DFT results

## Al$_2$BiGa$_2$Sb$_3$ (Pmm2, orthorhombic)
HSE06 results
remark: doubtful: it includes the strain energy of another functional's geometry
enthalpy of mixing ΔH$_{mix}$ from the Pmm2 end members Ga$_4$Sb$_3$Bi and Al$_4$Sb$_3$Bi: 2.530 meV per atom